DFT results

Formula, System, Theory, Remark, "Adsorption energy of the intact molecule, negative when bound [eV]"
bare Ru(0001) slab, "NH3 adsorbed, 1.01 nm² cell", optB88-vdW//r²SCAN+rVV10, not checked against measurements, -1.15
bare W(110) slab, "tricarbonyl(trimethylenemethane)ruthenium adsorbed on a full inhibitor layer of pyridine (bound by pyridine → C5H4N* + ½ H2; 4.7 per nm²), less one molecule per cell,, 1.48 nm² cell", optB88-vdW//r²SCAN+rVV10, not checked against measurements, -0.76